DFT results

When ordered Zr$_2$ZnIn$_{0.25}$Ga$_{0.75}$ [Immm, No. 71] (-4.5% equibiaxial strain in (010)) is calculated with GGA-PBEsol, the average volume per atom is 17.7 A^3/atom.
When BrCl$_2$IPtRb$_2$ [Amm2, No. 38] is calculated with HSE06, the calculated E$_g$ is 2.76 eV.
We ran r²SCAN on N$_2$WZn [P6$_3$mc, No. 186] and found that its ΔH$_f$ is -0.45 eV atom⁻¹.
When Ca4Ni4Si3Ge [R3] (+3% biaxial strain in the (0001) plane) is calculated with OFR2, the D(E) averaged from about 0.4 eV below to about 0.4 eV above E$_F$ is 0.400 states/eV per atom.
When ZrNbMn2 [I41/amd] (no spin) is calculated with GGA-PBEsol, the D(E) averaged from about 0.4 eV below to about 0.4 eV above E$_F$ is 0.890 states/eV per atom and the energy difference ΔE with respect to the ferromagnetically initialised state is 2.76 meV per Mn atom.
We ran GGA-PBEsol on WC (tungsten carbide) [P6$_3$/mmc, No. 194] (remark: doubtful) and found that its average band velocity magnitude at E$_F$ is 3.615 10⁵ m/s.
When Fe7Cr6 [R-3m] is calculated with GGA-PBEsol (remark: doubtful), the ΔH$_f$ is 0.07 eV atom⁻¹.
When Al$_6$O [R$\bar{3}$m, No. 166] (lattice parameters set to Ga$_6$O values) is calculated with r²SCAN, the mean nearest-neighbor separation is 2.081 Å and the mean radius of the first coordination shell around the aluminum site is 2.492 Å.
When Br$_2$GeI [C2/m, No. 12] (at 2 GPa) is calculated with LDA, the effective mass of electrons is 0.73 m_e.
We ran GGA-PBEsol on Mg$_5$NiPd$_4$ [P4/mmm, No. 123] and found that its ΔH$_f$ is -0.58 eV atom⁻¹.
We ran GGA-PBEsol on Al$_5$As$_3$In$_2$P$_4$ [R3m, No. 160] and found that its ΔH$_f$ is -0.39 eV atom⁻¹.
When In3AlGa2P3Sb3 [P31m] is calculated with PET-MAD-S 1.6 (machine-learned potential), the Hill shear modulus is 29.91 GPa, the VRH-averaged elastic modulus E is 76.25 GPa, the single-crystal elastic constant C11 is 99.02 GPa, the single-crystal elastic constant C12 is 40.24 GPa, the single-crystal elastic constant C13 is 27.03 GPa and the single-crystal elastic constant C33 is 121.3 GPa.